Calculated properties

* monoclinic Al<sub>5</sub>AsIn<sub>2</sub>P<sub>2</sub>Sb<sub>4</sub> (Cm), uniaxially strained by +1% along [100], zero transverse strain: GGA-PBEsol calculated band gap 0.4 eV
* rhombohedral BeHg<sub>3</sub>Mg<sub>3</sub>Se<sub>7</sub> (R3m): SevenNet-0 (machine-learned potential) (remark: without LO-TO splitting) highest phonon wavenumber at q = 0 (without LO–TO splitting) 505 cm^-1
* Cs2TlBiBr6 (Fm-3m), -1.5% biaxial strain in the (001) plane: SevenNet-l3i5+D3(BJ) (machine-learned potential) E<sub>strain</sub> 2.713 meV atom⁻¹, half-trace of the in-plane stress tensor (compression negative) -0.729 GPa
* Pt2In3 (P-3m1): LDA (remark: doubtful: it includes the strain energy of another functional's geometry) E<sub>f</sub> -0.4 eV per atom